With HSE06 on r²SCAN+rVV10 geometries, we obtain for AlN (wurtzite), Hf content 6.25% of cation sites, compensating cation vacancies 2.08% of cation sites ((0001) film, -1% biaxial strain, one Al44Hf3N48 SQS) (remark: this method missed its lab check) a calculated band gap (counting any defect levels) of 3.96 eV.
With HSE06 on r²SCAN+rVV10 geometries, we obtain for Zn/Zr co-substituted wurtzite AlN with cation-site fractions of 25% Zn and 25% Zr (σ = 0, Al24Zn12Zr12N48 SQS (one configuration), homogeneous P reversal, wurtzite → h-BN-like → inverted wurtzite) a calculated band gap (at the transition state) of 1.84 eV.
Calculations on the perovskite phase of LaAlO3 ((001) epilayer, biaxial strain +3%, SG Imma) with DD-PBE0 on r²SCAN+rVV10 geometries (remark: not checked against measurements) yield a calculated band gap of 5.18 eV.
Calculations on Sn-doped polar orthorhombic HfO2 (Pca2₁) with Sn on 3.12% of cation sites (σ = 0, Hf31SnO64 SQS (one configuration), lowest path found for P reversal of 32 f.u., no constraint on the path) with HSE06 on r²SCAN+rVV10 geometries yield a calculated band gap (at the transition state) of 5.69 eV.
Calculations on orthorhombic antipolar HfO2 (space group No. 61, Pbca) containing strontium on 3.12% of its cation sites and charge-balancing oxygen vacancies on 1.56% of its O sites (polar-phase (111) in-plane lattice, ε∥ = +2%, this phase in its lowest-energy epitaxial orientation, single quasirandom Hf31SrO63 supercell) with HSE06 on r²SCAN+rVV10 geometries (remark: not checked against measurements) yield a calculated band gap (counting any defect levels) of 5.84 eV.
With HSE06 on r²SCAN+rVV10 geometries, we obtain for Al-doped tetragonal (P42/nmc) Hf0.5Zr0.5O2 with Al on 12.5% of cation sites and compensating vacancies on 3.12% of O sites (fully relaxed, single Hf14Zr14Al4O62 SQS) (remark: not checked against measurements; the tetragonal cell is distorted, and is tetragonal only on average) a calculated band gap (counting any defect levels) of 5.46 eV.
With HSE06 on r²SCAN+rVV10 geometries, we obtain for rock-salt MgO with 5 Be for Mg in 16 formula units (lowest arrangement found, stress-free, space group P1) (remark: not checked against measurements; the rock-salt cell is probably only metastable) a calculated band gap of 6.54 eV.
With DFT (r2SCAN), we obtain for Ge:Hf0.5Zr0.5O2 in the non-polar Pbcn phase, 18.8% Ge on cation sites (fully relaxed, single Hf13Zr13Ge6O64 SQS) (remark: not checked against measurements) a calculated band gap (counting any defect levels) of 4.34 eV.
With DFT-LDA, we obtain for cerium-doped Hf0.5Zr0.5O2, antipolar orthorhombic phase (Pbca), dopant concentration 6.25% of cation sites (polar-phase (111) in-plane lattice, ε∥ = 0%, this phase in its lowest-energy epitaxial orientation, single quasirandom Hf15Zr15Ce2O64 supercell) (remark: not checked against measurements) a calculated band gap (counting any defect levels) of 2.30 eV.
With HSE06 on r²SCAN+rVV10 geometries, we obtain for TiO2:Y,F (α-PbO2 structure, 1 Y_Ti and 1 F_O per cell of 16 f.u.) (space group P1, fully optimized lattice, most stable atomic arrangement found) (remark: not checked against measurements; the α-PbO2-type cell's phonons weren't tested) a calculated band gap of 4.33 eV.
With HSE06 on r²SCAN+rVV10 geometries, we obtain for aluminum-doped HfO2 in the polar Pca2_1 phase, Al on 6.25% of cation sites with compensating V_O on 1.56% of O sites ((001) film, +2% biaxial strain, Hf30Al2O63 SQS cell, homogeneous polarization switching via Pbcm with O crossing the cation planes) a calculated band gap (at the transition state) of 5.02 eV.
With r²SCAN+rVV10, we obtain for monoclinic P21/c HfO2 with 6.25% cation-site La doping and 1.56% of O sites vacant for charge compensation (polar-phase (001) in-plane lattice, ε∥ = +3%, this phase in its lowest-energy epitaxial orientation, single quasirandom Hf30La2O63 supercell) (remark: not checked against measurements) a calculated band gap (counting any defect levels) of 4.07 eV.